Calculated properties

compound	symmetry	system	method	remark	result
trigonal CsMoTeO6(11-20) surface	#149	8.0 Å thick	DFT-r2SCAN	-	electronic DOS in a window of about ±0.2 eV centered on the Fermi energy 0.209 states/eV per atom
monoclinic ScBi2S4Cl(0 1 0) surface	#12	3.9 Å thick	DFT-HSE06	-	ionisation energy 7.25 eV
rhombohedral NaBS2	#167	substitutional Te on the S site (TeS) (2-fold site), substitution level 1/24	HISS	-	computed largest energy gap near the Fermi level 3.907 eV; computed energy gap between occupied and unoccupied states 3.907 eV
permingeatite (Cu3SbSe4)	-	substitutional Rh on the Sb site (RhSb), substitution level 1/4	DFT-PBEsol	-	electronic DOS in a window of about ±0.4 eV centered on the Fermi energy 0.423 states/eV per atom
orthorhombic BaMgF4(0 1 0) surface	#63	7.2 Å thick	DFT-r2SCAN	-	surface energy γ 0.33 J m⁻²
orthorhombic ordered Si0.5Ge0.25Sn0.25(1 0 0) surface	#42	slab thickness 12.1 Å, H-passivated	mTASK	-	CBM depth below vacuum 3.22 eV
tetragonal MgGeAs2	#122	substitutional Co on the Ge site (CoGe), substitution level 1/10	DFT (LDA)	doubtful: it includes the strain energy of another functional's geometry	substitution energy E_sub 1.79 eV
tetragonal MnZn3Te4	#111	-	DFT-PBEsol	-	computed largest energy gap near the Fermi level 0.912 eV; computed energy gap between occupied and unoccupied states 0.912 eV